First-principles data

We ran r2SCAN+U on Sr2CoMoO6 (P21/c) and found that its density-of-states mass of conduction electrons is 2.6 m_0, its 300 K effective density of conduction-band states N$_C$ is 1e+20 cm^-3, its energy separation to the next conduction band of the same spin is 0.10 eV, its valence-band hole effective mass is 7.4 m_0, its hole density-of-states effective mass is 10 m_0 and its 300 K effective density of valence-band states N$_V$ is 8.1e+20 cm^-3.
When Ag$_3$Hg$_2$In$_3$Te$_8$ (No. 81) is calculated with r2SCAN+rVV10, the density-of-states mass of conduction electrons is 0.039 m_0, the 300 K effective density of conduction-band states N$_C$ is 2e+17 cm^-3, the energy offset of the second conduction band from the first is 1.45 eV, the valence-band hole effective mass is 0.47 m_0, the hole density-of-states effective mass is 0.68 m_0 and the 300 K effective density of valence-band states N$_V$ is 1.4e+19 cm^-3.
When Li$_3$Ni$_2$Co$_2$O$_8$ (No. 2) is calculated with r2SCAN+U, the density-of-states mass of conduction electrons is 6.2 m_0, the 300 K effective density of conduction-band states N$_C$ is 3.8e+20 cm^-3, the energy separation to the next conduction band of the same spin is 0.02 eV, the energy separation to the opposite-spin conduction band minimum is 0.30 eV, the valence-band hole effective mass is 1.4 m_0 and the hole density-of-states effective mass is 1.0 m_0.
When Cs$_6$H$_5$I (No. 12) is calculated with r2SCAN+rVV10, the density-of-states mass of conduction electrons is 2.2 m_0, the 300 K effective density of conduction-band states N$_C$ is 8.1e+19 cm^-3, the energy offset of the second conduction band from the first is 0.12 eV, the valence-band hole effective mass is 2.5 m_0, the hole density-of-states effective mass is 4.0 m_0 and the 300 K effective density of valence-band states N$_V$ is 2e+20 cm^-3.
When brookite TiO$_2$ (No. 61) is calculated with DFT (r2SCAN), the density-of-states mass of conduction electrons is 2.3 m_0, the 300 K effective density of conduction-band states N$_C$ is 8.9e+19 cm^-3, the energy offset of the second conduction band from the first is 0.17 eV, the valence-band hole effective mass is 1.7 m_0, the hole density-of-states effective mass is 1.7 m_0 and the 300 K effective density of valence-band states N$_V$ is 5.4e+19 cm^-3. In experiments on TiO2 (anatase, I41/amd), the hole mass is 0.8 m_e (298 K).
When NaCeSe$_2$ (No. 166) is calculated with r2SCAN+rVV10, the density-of-states mass of conduction electrons is 8.9 m_0, the 300 K effective density of conduction-band states N$_C$ is 6.7e+20 cm^-3, the energy separation to the next conduction band of the same spin is 0.00 eV, the energy separation to the opposite-spin conduction band minimum is 0.19 eV, the valence-band hole effective mass is 38 m_0 and the hole density-of-states effective mass is 23 m_0.
When Ba$_5$Bi$_2$O$_2$ (No. 12) is calculated with r2SCAN+rVV10, the density-of-states mass of conduction electrons is 1.3 m_0, the 300 K effective density of conduction-band states N$_C$ is 3.9e+19 cm^-3, the energy offset of the second conduction band from the first is 0.19 eV, the valence-band hole effective mass is 1.7 m_0, the hole density-of-states effective mass is 3.8 m_0 and the 300 K effective density of valence-band states N$_V$ is 1.9e+20 cm^-3.
We ran r2SCAN+rVV10 on CsTl$_3$In$_2$Cl$_6$ (No. 12) and found that its density-of-states mass of conduction electrons is 0.99 m_0, its 300 K effective density of conduction-band states N$_C$ is 2.5e+19 cm^-3, its energy offset of the second conduction band from the first is 0.46 eV, its valence-band hole effective mass is 1.2 m_0, its hole density-of-states effective mass is 2.6 m_0 and its 300 K effective density of valence-band states N$_V$ is 1.1e+20 cm^-3.
We ran r2SCAN+rVV10 on Sn$_3$S$_2$I$_2$ (No. 12) and found that its density-of-states mass of conduction electrons is 0.27 m_0, its 300 K effective density of conduction-band states N$_C$ is 3.6e+18 cm^-3, its energy offset of the second conduction band from the first is 0.82 eV, its valence-band hole effective mass is 0.35 m_0, its hole density-of-states effective mass is 0.54 m_0 and its 300 K effective density of valence-band states N$_V$ is 1e+19 cm^-3.
When Nb$_3$O$_2$Cl$_5$ (No. 58) is calculated with DFT (r2SCAN), the density-of-states mass of conduction electrons is 5.2 m_0, the 300 K effective density of conduction-band states N$_C$ is 3e+20 cm^-3, the energy offset of the second conduction band from the first is 0.00 eV, the valence-band hole effective mass is 4.9 m_0, the hole density-of-states effective mass is 9.6 m_0 and the 300 K effective density of valence-band states N$_V$ is 7.5e+20 cm^-3.
We ran r2SCAN+U on Tl2UI4Br2 (C2/m, monoclinic) and found that its density-of-states mass of conduction electrons is 3.8 m_0, its 300 K effective density of conduction-band states N$_C$ is 1.8e+20 cm^-3, its energy separation to the next conduction band of the same spin is 0.04 eV, its energy separation to the opposite-spin conduction band minimum is 1.05 eV, its valence-band hole effective mass is 3.3 m_0 and its hole density-of-states effective mass is 2.9 m_0.
When Y$_5$O$_4$F$_7$ (No. 5) is calculated with DFT (r2SCAN), the density-of-states mass of conduction electrons is 1.4 m_0, the 300 K effective density of conduction-band states N$_C$ is 4.4e+19 cm^-3, the energy offset of the second conduction band from the first is 0.01 eV, the valence-band hole effective mass is 2.1 m_0, the hole density-of-states effective mass is 4.4 m_0 and the 300 K effective density of valence-band states N$_V$ is 2.3e+20 cm^-3.
We ran DFT (r2SCAN) on CsOs(PO$_4$)$_2$ (No. 147) and found that its density-of-states mass of conduction electrons is 7.8 m_0, its 300 K effective density of conduction-band states N$_C$ is 5.4e+20 cm^-3, its energy separation to the next conduction band of the same spin is 0.13 eV, its valence-band hole effective mass is 5.1 m_0, its hole density-of-states effective mass is 6.1 m_0 and its 300 K effective density of valence-band states N$_V$ is 3.8e+20 cm^-3.
When CsTlF$_2$ (No. 12) is calculated with DFT (r2SCAN), the density-of-states mass of conduction electrons is 1.2 m_0, the 300 K effective density of conduction-band states N$_C$ is 3.4e+19 cm^-3, the energy offset of the second conduction band from the first is 0.62 eV, the valence-band hole effective mass is 1.8 m_0, the hole density-of-states effective mass is 3.8 m_0 and the 300 K effective density of valence-band states N$_V$ is 1.8e+20 cm^-3.
When DyPaN$_2$Se (No. 107) is calculated with DFT (r2SCAN), the density-of-states mass of conduction electrons is 1.5 m_0, the 300 K effective density of conduction-band states N$_C$ is 4.7e+19 cm^-3, the energy offset of the second conduction band from the first is 0.17 eV, the valence-band hole effective mass is 0.71 m_0, the hole density-of-states effective mass is 1.8 m_0 and the 300 K effective density of valence-band states N$_V$ is 6e+19 cm^-3.
We ran r2SCAN+U on Cs2KMoF6 (Fm-3m) and found that its density-of-states mass of conduction electrons is 0.30 m_0, its 300 K effective density of conduction-band states N$_C$ is 4e+18 cm^-3, its energy separation to the next conduction band of the same spin is 0.65 eV, its energy separation to the opposite-spin conduction band minimum is 0.19 eV, its valence-band hole effective mass is 27 m_0 and its hole density-of-states effective mass is 28 m_0.